Compound, Space group, Method, Remark, Result
Ca2 In9 Y1, #123, r²SCAN, -, interband ε_2 at 3 eV 6.4; interband ε_2 at 5 eV 5.6
Sb4 Ti3 Zr1, #146, r²SCAN, -, average Bader charge of Zr 1.25 e; average Bader charge of Ti 1.14 e; average Bader charge of Sb -1.17 e
Ba2Cu2Al, R-3m, r2SCAN+rVV10, elastically unstable, ρ_calc 4.67 g/cm³
La6Au2Al, Immm, r²SCAN, -, number of 5d electrons per lanthanum atom in filled states 2.2; centre of gravity of the occupied La 5d states with respect to the Fermi energy -1.39 eV; number of 4f electrons per lanthanum atom in filled states 0.1; centre of gravity of the occupied La 4f states with respect to the Fermi energy -1.29 eV; number of 5d electrons per gold atom in filled states 9.5; centre of gravity of the occupied Au 5d states with respect to the Fermi energy -5.16 eV
NaBNH5 (sodium amidoborane), #61, r2SCAN+SOC, -, spin-splitting energy ΔE (VB) 0.00 meV; valence-band spin-splitting strength α_v 0.00 eV Å; spin-orbit-induced spin splitting in the conduction band 0.00 meV; spin-splitting parameter α of the conduction band 0.00 eV Å
Pt9AuAl2, P4/mmm, r²SCAN, -, ⟨ε_2^inter⟩ (800–2500 nm) 46
La2Pd3InSi4, P-4m2, r²SCAN, -, worst-axis ρ_0λ 51.8 ×10⁻¹⁶ Ω m²
Al2 Mg1 Zn1, #139, r²SCAN, -, distance between nearest aluminum atoms 2.84 angstrom; first-neighbor distance r(Mg–Zn) 2.84 angstrom
Bi2 Cl9 Rb3, #150, r2SCAN shifted to the HSE06 gap+SOC, -, long-wavelength limit of the optical refractive index n_∞ 1.92; high-frequency dielectric constant ε_∞ 3.67; refractive index at a wavelength of 589 nm 2.02; double refraction at long wavelengths 0.002; refractive-index anisotropy at 589 nm 0.006; Abbe number V_d 9.1
Ge5 Pt2 Y5, #12, r²SCAN, -, volume per atom 22.0 Å^3/atom
Ac4 Ce1 N5, #79, r²SCAN, -, "bare plasma frequency ω_pl 0.96 eV; root mean square (RMS) electron velocity on the Fermi surface 1.19 ×10⁵ m/s; λ × ρ_0 114 ×10⁻¹⁶ Ω m²; lowest plasma frequency ω_p 0.62 eV; ω_p,max 1.09 eV; product of resistivity and electron mean free path along the most favourable axis 105 ×10⁻¹⁶ Ω m²"
O12 Rb2 Ti1 W3, #5, r²SCAN, -, conduction-band effective mass 3.80 m_0
La2Pt4As3P, P-4m2, r²SCAN, -, ⟨ε_2^inter⟩ (800–2500 nm) 29
Au1 Ir3 La8 Te4, #166, r2SCAN+rVV10, -, ⟨V_Bader⟩(La) 23.1 Å³; ⟨V_Bader⟩(Ir) 33.8 Å³; ⟨V_Bader⟩(Au) 34.6 Å³; ⟨V_Bader⟩(Te) 41.8 Å³
O7 Si2 Tl6, #147, r²SCAN, -, first-neighbor distance r(Si–O) 1.63 angstrom; first-neighbor distance r(Tl–O) 2.42 angstrom
Ga1 Ni1, #12, r²SCAN, -, worst-axis ρ_0λ 22.7 ×10⁻¹⁶ Ω m²
Li2Si2O5 (lithium disilicate), #37, r²SCAN, -, conduction-band effective mass 0.56 m_0
CuZnTe2, I-42d, r2SCAN+rVV10, -, first-neighbor distance r(Cu–Te) 2.53 angstrom; first-neighbor distance r(Zn–Te) 2.62 angstrom
NaLi2YBi2, P-3m1, r²SCAN, -, volume per atom 24.2 Å^3/atom
Fe2 Ga3 La1, #63, r²SCAN, -, "bare plasma frequency ω_pl 2.22 eV; root mean square (RMS) electron velocity on the Fermi surface 2.66 ×10⁵ m/s; λ × ρ_0 28.3 ×10⁻¹⁶ Ω m²; lowest plasma frequency ω_p 2.11 eV; ω_p,max 2.35 eV; product of resistivity and electron mean free path along the most favourable axis 24.5 ×10⁻¹⁶ Ω m²"
Ca2 O6 Ru1 Sn1, #14, r²SCAN, -, V_zz(Ru) 16.7 ×10²¹ V/m²; asymmetry parameter η of the Ru EFG tensor 0.05; magnitude of e²qQ/h at the Ru site 186 MHz; highest ν_NQR(Ru) 55.8 MHz
Sc3C2F, Immm, r²SCAN, -, elastic constant C44 109 GPa; elastic constant C55 82.9 GPa; elastic constant C66 122 GPa
Al8 Fe4 Np1, #139, r²SCAN, -, lightness (L*) 78; a* 1; CIELAB b* 3; chroma in the CIE L*a*b* colour space 3
CrSe3, P21/m, HSE, -, calculated minimum direct band gap 0.59 eV